First-principles data

When the band of the O-H stretch of weakly hydrogen-bonded OH bonded to Si (the higher in wavenumber of 2 such; one mode per cell) at the reacting site after the step O-MoOCl3* + NH3 → O-MoOCl2(NH2)* + HCl (earlier: MoOCl4 binds at O-H and loses Cl as HCl) on α-cristobalite SiO2(101) with 4.9 single silanols per nm² (1.6 nm² cell) is calculated with r2SCAN+rVV10 (remark: the product may have lower forms), the average length of the bonds undergoing the stretching vibration is 0.964 Å, the Cartesian interatomic force constant along the bond is 49.1 eV/Å² and the H···O hydrogen-bond length is 2.60 Å.
When the band of the antisymmetric Ru-C stretch of CH bonded to two C and Ru (mixed with the skeletal bend at CH bonded to two C and Ru; one mode per cell) at the reacting site after the step Ru(chd)(CO)3 → Ru(chd)(CO)2* + CO (chd = 1,3-cyclohexadiene) on (0001)-oriented β-Si3N4 with 6.0 NH2 and 6.0 NH surface species per nm² (lateral cell size 1.5 nm²) is calculated with rev-vdW-DF2 (remark: the product may have lower forms), the average length of the bonds undergoing the stretching vibration is 2.207 Å.